Computed values

Formula & Symmetry & Case & Theory & Remark & Result \\
\hline
non-crystalline SiO$_2$ with 4.1 surface OH groups per square nanometer & - & GeH4 adsorbed, A = 1.45 nm² per cell & transition-state theory on r²SCAN+rVV10 & not checked against measurements; one patch of a glass that a learned potential made; the reference surface relaxed to a lower form; the slab has a lower form & k$_B$ T² d ln k$_{des}$/dT for molecular desorption at 250 °C 0.21 eV; log10 of the pre-exponential factor for molecular desorption in s⁻¹ at 250 °C 14.2; base-10 logarithm of the rate constant for desorption of the intact molecule in s⁻¹ at 150 °C 11.7; base-10 logarithm of the rate constant for desorption of the intact molecule in s⁻¹ at 250 °C 12.2; base-10 logarithm of the rate constant for desorption of the intact molecule in s⁻¹ at 350 °C 12.5; base-10 logarithm of the rate constant for desorption of the intact molecule in s⁻¹ at 450 °C 12.7 \\
Ag at the Σ5 (210)[001] symmetric tilt grain boundary in fcc Ir & - & substituting for Ir, 3.03 solute atoms per nm² & r²SCAN & - & shortest Ag–Ir interatomic distance 2.85 Å; net atomic charge of the Ag solute from Bader analysis 0.23 e; dilation normal to the GB plane relative to the clean GB 0.08 Å \\
the product complex of the gas-phase silylation SnCl2 + Si2H6 → Sn(SiH3)Cl + SiH3Cl & - & singlet & r²SCAN-D4//ωB97X-D3(BJ) & not checked against measurements & enthalpy relative to the separated reactants at 298 K 18.9 kJ/mol \\
the gas-phase reaction Al(N(CH3)2)2(CH3) → Al(N(CH3)2)(CH3) + N(CH3)2 & - & - & a collision-limit estimate on r²SCAN-D4//PBE0-D3(BJ) with Lindemann falloff & not checked against measurements & log10(k$_{max}$ / s⁻¹) at 300 °C in 100 Pa N$_2$, with k$_{max}$ an upper bound on the rate constant -12.3 \\
ordered Hf$_{0.5}$Zr$_{0.5}$O$_2$ & Pc, monoclinic & Ga$_{\mathrm{Hf}}$ center, polar orthorhombic phase, Hf and Zr in alternate (001) planes, charge 0, spin 1/2, about C1 symmetry, nucleus: Hf with 7 O at 2.02 to 2.36 Å, 2.36 Å from the atom with the most spin & DD-PBE0 on HSE06 geometries & a lower, rearranged state exists & N↑ − N↓ in the atom's Voronoi cell -0.010 electrons \\
iron–selenium neutral-atom pair in isolation & - & different orbitals for different spins, lowest state found & scalar-relativistic r²SCAN & - & S² expectation value at an internuclear distance of 2 Å 6.05 \\
amorphous oxide of Ga and Zn in the atomic ratio 1:1 & - & Zn atom (bonded to 4 O; 2.48 Å from the defect) at an O vacancy (charge 0; the missing O was bonded to 1 Ga and 3 Zn; nearest metals Zn at 1.5 Å, Ga at 1.7 Å, Zn at 1.8 Å, Zn at 2.5 Å and Ga at 3.3 Å) & LAK on r²SCAN geometries & such values missed their lab check; a learned potential made the glass & ⁶⁷Zn quadrupolar coupling constant C_Q 28.9 MHz \\
non-crystalline InGaZnO$_4$ formed by cooling at 270 kelvin per picosecond & - & In atom (bonded to 6 O; 2.88 Å from the defect) at interstitial H (charge -1; as a hydroxyl; nearest metals Zn at 2.6 Å, Zn at 2.7 Å, Zn at 2.8 Å, In at 2.9 Å and In at 3.3 Å) & HSE06 on r²SCAN geometries & such values missed their lab check, which had only other elements; a learned potential made the glass; metals trap two of the electrons, and in HSE06 such forms are almost never as stable as charge +1; includes a lasting rearrangement of the glass & C_Q(¹¹⁵In) 333 MHz \\
reaction 2 Ru(dmbd)(CO)3(g) + 3 SiH4(g) → Ru2Si3(s) + 6 C2H2(g) + 6 CO(g) + 10 H2(g) & - & dmbd: 2,3-dimethylbutadiene & rev-vdW-DF2 & this method missed its lab check, putting depositions too far uphill & ΔE$_{el}$ for the reaction 17.52 eV; reaction free energy ΔG(T = 200 °C, p$_i$ = 1 bar for each gas) 4.51 eV; reaction free energy ΔG(T = 300 °C, p$_i$ = 1 bar for each gas) 2.19 eV; reaction free energy ΔG(T = 400 °C, p$_i$ = 1 bar for each gas) -0.14 eV \\
Al$_2$O$_3$ on (0001)-oriented GaN & - & interstitial H (charge +1; 3.5 Å into the amorphous Al2O3 from the interface at the N face (000-1) of GaN; nearest its centre are H at 0.0 Å, O at 1.0 Å and O at 1.9 Å) in a stack & PBEsol on HSE06 geometries & atoms' shifts narrowly missed their lab check; one small model of the interface; the glass has partly ordered; includes a wider rearrangement of the stack & change in initial-state O 1s binding energy caused by the defect at one atom 1.0 Å from its centre 1.09 eV; change in initial-state O 1s binding energy caused by the defect at one atom 1.9 Å from its centre 0.74 eV; change in initial-state Al 2p binding energy caused by the defect at one atom 2.3 Å from its centre 0.14 eV; initial-state ΔBE(O 1s) due to the defect (single atom, lower ΔBE of 2 site types 2.4 Å from defect center) 0.26 eV; initial-state ΔBE(O 1s) due to the defect (single atom, higher ΔBE of 2 site types 2.4 Å from defect center) 0.52 eV; change in initial-state O 1s binding energy caused by the defect at one atom 2.5 Å from its centre 0.21 eV \\
interstitial H near the interface of Si3N4 on the polar faces of Al0.25Ga0.75N & - & 1.7 Å into the amorphous Si3N4 from interface 1, the metal face, (0001), of Al0.25Ga0.75N against Si3N4, bonded to 1 N at charge +1, bonded to 1 Ga at charge -1, Fermi level at the VBM of Al0.25Ga0.75N, against H2 molecules & HSE06 & one site in one model; not checked against measurements & ΔH$_f$ (q = -1) 3.49 eV \\
an adatom of N on free-standing monolayer 2H-MoTe2 & - & - & rev-vdW-DF2 & the same atoms are lower as another defect; such values missed their lab check & acceptor level (0/-) above E$_v$ 0.89 eV; acceptor level (0/-) below E$_c$ 0.22 eV; (0/-1) charge transition level relative to the vacuum level -4.19 eV \\
B2 ruthenium monoaluminide & Pm$\bar{3}$m, cubic & W$_{\mathrm{Ru}}$ center & r²SCAN & not checked against measurements & triply degenerate eigenvalue of the elastic dipole tensor (> 0 for dilatation of the crystal) 6.1 eV \\
reaction FeCl$_2$(CO)$_2$(g) + e⁻ → FeCl$_2$(CO)⁻(g) + CO(g) & - & - & B2GP-PLYP-D3(BJ)//ωB97X-D3(BJ) & not checked against measurements; spin-contaminated & 0 K thermochemical limit for the reaction -1.45 eV \\
Zn(C$_2$H$_5$)$_2$ adsorbed on Mo(110) already carrying 10.7 F adatoms per square nanometre & - & in-plane cell area 1.12 nm² & rev-vdW-DF2 & the layer rearranges into a higher form than its reference, and a lower one may exist; an adsorbed state may be short-lived; the layer has a lower arrangement that the search missed & d(Zn_ads–Mo_surf), shortest 2.63 Å; d(C_ads–Mo_surf), shortest 2.57 Å; longest Zn–C bond in the adsorbed species 2.05 Å; d(C–C) in the adsorbate 1.53 Å \\
gas-phase ion-pair formation e⁻ + AlH2(OMe) → AlH(OMe)⁺ + H⁻ + e⁻ & - & - & CCSD(T)//ωB97X-D3(BJ) & not checked against measurements & 0 K thermochemical limit for the reaction 9.68 eV \\
Si on C's site near the interface of SiO2 on the polar faces of 4H-SiC & - & 3.0 Å into the 4H-SiC from interface 2, the C face, (000-1), of 4H-SiC against SiO2, at a site bonded to 4 Si & HISS & one site in one model; includes a wider rearrangement of the stack; the same calculation in HSE06 missed its lab check & Fermi level above the 4H-SiC VBM at which charge states +2 and +1 have equal formation energy 0.05 eV \\
gas-phase dissociative electron attachment e⁻ + AlH2(NMe2) → AlH(NMe2) + H⁻ & - & - & r²SCAN-D4//ωB97X-D3(BJ) & not checked against measurements & 0 K thermochemical limit for the reaction 2.78 eV \\
an isolated pair of neutral B and Rh atoms & - & lowest electronic state found, spin-unrestricted & scalar-relativistic r²SCAN & spin-contaminated, so the true ground state's may differ & 2M_S at R = 0.7 Å 0.00; 2M_S at R = 0.8 Å 0.00 \\
Y-doped, O-deficient tetragonal ZrO$_2$ (P42/nmc) with Y on 6.25% of cation sites and compensating vacancies on 1.56% of O sites & - & in-plane lattice fixed to the polar phase's (111) plane at 0% biaxial strain, most stable orientation of this phase, one Zr$_{30}$Y$_2$O$_{63}$ special quasirandom structure & r²SCAN+rVV10 & - & mean net Bader charge of Y 2.26 e; mean net Bader charge of Zr 2.69 e; mean net Bader charge of O -1.35 e \\
the aqueous oxidation of the Si-H bond of Si(NH2)3-H (a cluster model of hydrogen-rich nitride or polysilazane) by H2O2 & - & 3 further explicit waters, etchant at 1 mol/L, multistep oxidation & ωB97M-V/SMD//B3LYP-D4 & this method missed its lab check; probably too high, as this functional overestimates saddles with a long O-O bond & Gibbs energy of the fifth transition state relative to the separated reactants (H-O forms, Si-H breaks, O-O breaks and H transfer, 25 °C) 30.2 kJ/mol \\
Al at the Rh(111)/TiN(111) coincidence interface with N-terminated TiN & - & 1 solute per 1.00 nm², 16:13 surface unit cell match, twist angle 13.9°, TiN strain -0.4% and -0.4% & r²SCAN & this method missed its lab check; an idealized interface, with no sites tried inside the TiN; the host has moments that may be an artifact & solute-induced change in the work of separation per solute atom in the Rice-Wang model, solute on the Rh side after fracture (negative = embrittling) -0.08 eV; change in work of separation per unit area (solute on the Rh fracture surface) -0.01 J m-2 \\
gaseous InCl2I & - & name: dichloroiodoindium & ωB97M-V without VV10//ωB97X-D3(BJ) & - & magnitude of the dipole moment 1.33 D \\
rocksalt-structured AlN with substitutional Y at a cation fraction of 8.33% & - & zero pressure, one Al$_{44}$Y$_4$N$_{48}$ SQS & r²SCAN & the same calculation in r2SCAN+rVV10 missed its lab check & energy relative to the wurtzite phase 384.5 meV per formula unit \\
rubidium–thallium neutral-atom pair in isolation & - & lowest electronic state found, relative to the separated-atom limit & scalar-relativistic Hartree-Fock & not checked against measurements; lacks spin-orbit coupling, which matters here & interaction energy at a separation of 1.8 Å 15.43 eV; interaction energy at a separation of 2 Å 8.415 eV; interaction energy at a separation of 2.2 Å 4.640 eV; interaction energy at a separation of 2.4 Å 2.551 eV; interaction energy at a separation of 2.6 Å 1.393 eV; interaction energy at a separation of 2.8 Å 0.771 eV \\
amorphous mixed oxide of indium, gallium and zinc in the atomic proportions 4:2:3 & - & O atom (bonded to 1 In and 3 Zn; 3.87 Å from the defect) at interstitial H (charge +1; as a hydroxyl; nearest metals Zn at 2.4 Å, Zn at 2.5 Å, Zn at 2.6 Å, In at 2.8 Å and In at 3.6 Å) & r²SCAN & such values missed their lab check; a learned potential made the glass; includes a lasting rearrangement of the glass & ¹⁷O quadrupole coupling C_Q (eQV_zz/h) 2.95 MHz; EFG asymmetry parameter η 0.72 \\
B-Ta2O5 & C2/c & Sn on Ta's site & DD-RSH-CAM & this method missed its lab check on levels & emission FWHM at 300 K for electron capture in charge state 0 0.81 eV \\
tantalum disilicide & P6$_2$22, hexagonal & vacancy-mediated migration of Ti, substituting for Ta, as a complex with a vacant Ta site & RPBE on r²SCAN geometries & not checked against measurements; an upper bound; activation energies built on it missed their lab check & activation energy for migration in the [001] direction 5.29 eV; upper-bound activation energy for migration in three dimensions 5.33 eV; E$_{saddle}$,max (solute hops) − E$_{min}$ (solute–vacancy pair) 4.29 eV \\
gaseous CH2=CHCN⁻ & - & doublet, anion of: acrylonitrile & ωB97X-D3(BJ) & more diffuse functions might bind the anion more; the ion is at best metastable & bond length r(C-H) 1.084 Å; minimum C-C bond length 1.393 Å; longest C–C bond 1.417 Å; bond length r(C-N) 1.175 Å \\
V_O defect in amorphous Ga-Zn oxide, Ga/Zn = 5/1 & - & simulation cell of 174 atoms, sample ID 2, Fermi level at the conduction band bottom, energies vs. ½O$_2$ & HISS & a learned potential made the glass; not checked against measurements & formation energy of the most favorable site in the +2 charge state 4.16 eV; formation energy of the most favorable site in the 0 charge state 3.32 eV \\
cubic diindium trioxide & - & N$_{\mathrm{O}}$-Si$_{\mathrm{In}}$ pair, charge 0, on the In site with 6 O at 2.13 to 2.23 Å, atom: N with 1 Si at 1.72 Å and 3 In at 2.20 to 2.22 Å, part of the defect & HSE06 ΔSCF on r²SCAN geometries & such values missed their lab check & N 1s XPS chemical shift vs. N on the O site (q = -1) 0.75 eV \\
CHCCHCCHCHO adsorbed on the Ru(0001) surface & - & - & RPBE//rev-vdW-DF2 & the same calculation in rev-vdW-DF2 missed its lab check on binding energies & adsorption free energy in the harmonic approximation at 200 °C and 10 Pa -2.59 eV; adsorption free energy in the harmonic approximation at 300 °C and 10 Pa -2.24 eV; adsorption free energy in the harmonic approximation at 400 °C and 10 Pa -1.89 eV \\